1. CdGe₆Te₇ in R3m: r²SCAN+rVV10 bulk modulus 40 GPa